Computed values

(101) CsIF surface (space group I4/mmm), 8.5 Å film / DFT-PBEsol / IP 4.42 eV
(010) Co2P2O7 surface (space group P21/c), 14.5 Å film / MACE-MPA-0 (machine-learned potential) (remark: not the ground state) / surface energy γ 0.40 J m-2
HfNb3O6 (space group R-3) / N12 / calculated widest DOS gap near the Fermi level EF 1.052 eV / calculated energy of the lowest unoccupied state relative to the highest occupied state 1.052 eV
(110) Y4ScCu5 surface (space group P4/mmm), 7.2 Å film / HSE12 (remark: doubtful) / D(E) averaged from about 0.2 eV below to about 0.2 eV above EF 0.535 states/eV per atom
SrCrO4 (space group I41/a), Mo substituting for Cr, 1 in 4 / DFT-HSE06 / ΔE_sub -2.17 eV
Ba4SrCaN2Bi2 (space group Cmmm) / SevenNet-0 (machine-learned potential) / energy relative to the composition-weighted average of Ba2SrNBi and Ba2CaNBi in their P4/mmm forms -3.513 meV atom⁻¹
Ru5Pt (space group P-6m2), (11-20) surface, 6.8 Å film / DFT (LDA) / vacuum work function 4.78 eV
(010) CuCd2GaS4 surface (space group Cm), 7.8 Å film / DFT (LDA) / conduction band minimum below the vacuum level 4.34 eV
WRuB4 (space group P-6m2), Mo substituting for W, 1 in 4 / mBEEF (remark: doubtful: it includes the strain energy of another functional's geometry) / ΔE_sub -0.07 eV
alpha-Fe / DFT-r2SCAN / D(E) averaged from about 0.4 eV below to about 0.4 eV above EF 0.780 states/eV per atom / degree of spin polarisation around EF -38.89 % / largest local spin magnetic moment μ_spin 2.587 μ_B; vs measured: ordered moment 2.18 μB (for Fe, net of 3d and 4s parts, neutron diffraction)
CoIn6 (space group P4/mmm), neutral In vacancy (site 2 of 3), 28-atom cell, In-rich / DFT-r2SCAN / defect formation energy 0.17 eV
BaCuCoF6 (space group C2) / PBEsol+DMFT / largest local d moment surviving at long times in the paramagnet 2.907 μ_B / largest instantaneous d-electron local moment 2.923 μ_B
BaPtN (space group P42/mmc), neutral O interstitial, 24-atom cell, from the pure elements / DFT-HSE06 (remark: doubtful: it includes the strain energy of another functional's geometry) / defect formation energy -0.99 eV
(010) SrCuBiS3 surface (space group P21/m), 7.9 Å film / DFT-HSE06 / conduction band minimum below the vacuum level 2.91 eV
LaScTi2O6 (space group R3) / DFT-r2SCAN / net spin moment 0.20 Bohr magnetons per atom
ordered inverse spinel Zn2TiO4 / DFT-HSE06 / heat of formation -2.25 eV atom⁻¹; vs measured: formation enthalpy -1649.8 kJ/mol (tetragonal, 298 K)
(100) Ti2PtSi2 surface (space group P4/mbm), 12.4 Å film / DFT-PBEsol / vacuum work function 3.97 eV
Ag2GeSeTe2 (space group Cm), B atom occupying a Ge lattice site (B_Ge), 1 in 6 / DFT-PBEsol / ΔE_sub 0.93 eV
Zr5Sn3S (space group P63/mcm), neutral Zr-site vacancy (V_Zr) (8-fold site), 36-atom cell / DFT-HSE06 / D(E) averaged from about 0.4 eV below to about 0.4 eV above EF 0.449 states/eV per atom
W2OF8 (space group C2/m), Nb atom occupying a W lattice site (Nb_W), 1 in 6 / DFT (LDA) / calculated widest DOS gap near the Fermi level EF 4.241 eV / calculated energy of the lowest unoccupied state relative to the highest occupied state 0.000 eV
Sc4RuAg (space group P4/mmm), neutral Sc-site vacancy (V_Sc) (next to 4 Ag and 9 Sc), 24-atom cell, from the pure elements / DFT-r2SCAN / defect formation energy 1.40 eV
Sc2Ag2C (space group R-3m) / DFT-HSE06 / D(E) averaged from about 0.2 eV below to about 0.2 eV above EF 0.330 states/eV per atom
(101) Y5Ru4Ni surface (space group P4/mmm), 9.9 Å film / DFT-HSE06 / D(E) averaged from about 0.2 eV below to about 0.2 eV above EF 0.420 states/eV per atom
La2ScRh4P3 (space group P-4m2), neutral La self-interstitial (La_i), 30-atom cell / DFT (LDA) / D(E) averaged from about 0.4 eV below to about 0.4 eV above EF 0.624 states/eV per atom
Pd3AuP8 (space group R-3) / PET-OMAD-S (machine-learned potential) / polycrystalline shear modulus in the Voigt-Reuss-Hill approximation 70.46 GPa / modulus of elasticity (Hill average) 181.7 GPa / stiffness matrix element C11 229.2 GPa / stiffness matrix element C12 89.70 GPa / stiffness matrix element C13 108.4 GPa / stiffness matrix element C33 221.4 GPa
(11-20) RbY2TlS4 surface (space group P-6m2), 6.0 Å film / HISS / calculated lowest direct band-gap energy E_dir 3.147 eV
Ti3C2Si (space group P63/mmc), Pd atom occupying a Si lattice site (Pd_Si), 1 in 8 / DFT-PBEsol / ΔE_sub 0.98 eV
(11-20) BaCaS2 surface (space group P63/mmc), 4.2 Å film / HISS / calculated lowest direct band-gap energy E_dir 3.525 eV
NbIrZn (space group P-62m), Ga atom occupying a Zn lattice site (Ga_Zn), 1 in 9 / PET-OMat-S (machine-learned potential) / ΔE_sub -0.51 eV
La5FeAg2, film with its surfaces parallel to the (010) planes, about 12 Å thick (on the ordered crystal's own axes), with Y for the outermost La / HSE12s / vacuum work function 3.07 eV
FeCr2O4 (space group Cmcm), neutral Cr antisite on the Fe site (Cr_Fe), 42-atom cell, from the pure elements / DFT-PBEsol / defect formation energy -0.83 eV
A15 Mo3Pt, Sn atom occupying a Pt lattice site (Sn_Pt), 1 in 8 / DFT-r2SCAN / D(E) averaged from about 0.4 eV below to about 0.4 eV above EF 0.902 states/eV per atom